DFT results

first transition state in the aqueous cleavage of the Si-O bond of Si(OH)3-OPO(OH)2 (a cluster model of phosphosilicate glass) by OH⁻, 3 further explicit waters, etchant at 1 mol/L, associative path; at this point: Si-O forms and H transfer by B3LYP-D4/C-PCM → distance between the central Si and the leaving O 1.707 angstrom, imaginary frequency (absolute value) 632 1/cm, Si···O distance for the bond being formed 1.862 angstrom, entering group–reaction centre–leaving group angle 89 degrees
first intermediate in HF-induced Si–O bond rupture in water for a Si(OH)F2–OSiH3 cluster representing SiO2, 3 further explicit waters, etchant at 1 mol/L, associative path; at this point: adduct by B3LYP-D4/C-PCM → distance between the central Si and the leaving O 1.674 angstrom
fourth transition state in the aqueous cleavage of the Si-O bond of SiF3-OSiH3 (a cluster model of SiO2) by HF2⁻, 3 further explicit waters, etchant at 1 mol/L, associative path; at this point: Si-O breaks by B3LYP-D4/C-PCM → distance between the central Si and the leaving O 3.044 angstrom, imaginary frequency (absolute value) 59 1/cm
product complex of the gas-phase reaction Si(CH3)2(N(CH3)2)2 + HOSiH2OSiH2OH → Si(CH3)2(N(CH3)2)(OSiH2OSiH2OH) + HN(CH3)2, singlet; path: proton relay through the neighboring OH; second reactant: a molecular model of a pair of neighbouring silanols; surface modeled: silica by ωB97X-D3(BJ) → r(Si–O) for the bond made in the reaction 1.66 angstrom, Si–O Mayer BO (bond made in the reaction) 1.05, r(H–N) for the bond made in the reaction 1.01 angstrom, H–N Mayer BO (bond made in the reaction) 0.97, r(H–O) for the bond made in the reaction 1.00 angstrom, H–O Mayer BO (bond made in the reaction) 0.85
the second transition state in the aqueous cleavage of the Si-O bond of Si(NHSiH3)2(OH)-OSiH3 (a cluster model of silicon oxynitride) by F⁻, 3 further explicit waters, etchant at 1 mol/L, associative path; at this point: Si-O breaks by B3LYP-D4/C-PCM → distance between the central Si and the leaving O 2.614 angstrom, imaginary frequency (absolute value) 69 1/cm
INT2 for Si–O cleavage by HF in the SiO2 cluster model SiF3-OSi(OH)F2 in aqueous solution, 3 further explicit waters, etchant at 1 mol/L, associative path; at this point: adduct by B3LYP-D4/C-PCM → distance between the central Si and the leaving O 1.725 angstrom
first intermediate in the aqueous cleavage of the Si-O bond of Si(OSiH3)2F-OSiH3 (a cluster model of SiO2) by HF with H3O⁺, 3 further explicit waters, etchant at 1 mol/L, its parts already together, associative path; at this point: adduct by B3LYP-D4/C-PCM → distance between the central Si and the leaving O 1.692 angstrom
the second transition state in the aqueous cleavage of the Si-O bond of SiF2-O in the ring SiF2O(SiH2O)3 (a cluster model of SiO2) by water, 3 further explicit waters, in pure water, associative path; at this point: H transfer by B3LYP-D4/C-PCM → distance between the central Si and the leaving O 1.660 angstrom, imaginary frequency (absolute value) 392 1/cm
reactant complex of the gas-phase reaction CH3C(O)OH + Si(OH)3(Si(OH)3) → SiH(OH)3 + Si(OH)3(OC(O)(CH3)), singlet; second reactant: a molecular model of an oxygen vacancy, which is an Si-Si bond; surface modeled: silica by ωB97X-D3(BJ) → r(Si–O) for the bond made in the reaction 3.05 angstrom, Si–O Mayer BO (bond made in the reaction) 0.03
fifth intermediate in the aqueous cleavage of the Si-O bond of Si(NH2)2(OH)-OSiH3 (a cluster model of silicon oxynitride) by acid hydrolysis with H3O⁺, 3 further explicit waters, etchant at 1 mol/L, associative path; at this point: adduct by B3LYP-D4/C-PCM → distance between the central Si and the leaving O 1.911 angstrom
first transition state in the aqueous cleavage of the Si-O bond of Si(CH3)(OH)2-OH (a cluster model of a low-k organosilicate) by F⁻, 3 further explicit waters, etchant at 1 mol/L, associative path; at this point: Si-F forms by B3LYP-D4/C-PCM → distance between the central Si and the leaving O 1.697 angstrom, imaginary frequency (absolute value) 163 1/cm, Si···F distance for the bond being formed 2.274 angstrom, entering group–reaction centre–leaving group angle 175 degrees
second transition state of Si-O bond breaking during aqueous etching of SiO2 with NH3 (modeled by the SiF3-OSiH3 cluster), 3 further explicit waters, etchant at 1 mol/L, associative path; at this point: Si-N forms by B3LYP-D4/C-PCM → distance between the central Si and the leaving O 1.649 angstrom, imaginary frequency (absolute value) 90 1/cm, Si···N distance for the bond being formed 3.233 angstrom, entering group–reaction centre–leaving group angle 69 degrees